DFT results

HSE06 run on LiB6C (Amm2, #38) finished: calculated E_g (direct) = 2.34 eV
G0W0 with the Bethe-Salpeter equation (from r2SCAN) run on C17H17O2N (P-1, #2) (remark: estimated for the indirect exciton, with the direct one at 3.97 eV) finished: calculated G0W0+BSE optical gap = 3.75 eV
HSE06 run on Ruddlesden-Popper SrSm2Al2O7 (remark: 4f levels left out) finished: calculated band-gap energy = 5.06 eV
r2SCAN run on NbMnP (Pnma, #62) finished: average volume per atom = 13.5 A^3/atom
r2SCAN run on Pt2Sc2O7 (Fd-3m) finished: theoretical density = 8.20 g/cm3, energy relative to competing phases = -57 meV atom⁻¹, cohesive energy = 5.72 eV atom⁻¹
r2SCAN run on AgPF6 (Fm-3m, #225) finished: net magnetic moment μ = 0.00 μB/atom
OFR2 run on Fe2Co3 (I4/mmm, #139) finished: heat of formation = -0.09 eV atom⁻¹
r2SCAN run on Li2Pd (20-21) surface (P6/mmm, #191) finished: electron work function = 3.13 eV